Calculated properties

Crystal  System  Theory  Remark  Theoretical change in the band gap on doping (between the host-like band edges) [eV]
Tl-doped SiGe (F-43m, 7.3×10²⁰ cm⁻³, 3.12% of Ge sites substituted)  ordered alloy phase, periodic dopants in the neutral charge state, undoped r2SCAN lattice vectors, spin-orbit effects omitted  TASK on r2SCAN geometries  the same calculation in HSE06 missed its lab check  -0.152
c-Ge (Fd-3m) at a substitutional Tl doping level of 3.4×10²⁰ cm⁻³ (atomic fraction 0.781%)  periodic dopants in the neutral charge state, undoped r2SCAN lattice vectors, spin-orbit effects omitted, bottom of the conduction band taken at L  TASK on r2SCAN geometries  the same calculation in HSE06 missed its lab check; the band edge that is followed isn't the host's outermost in this method  -0.090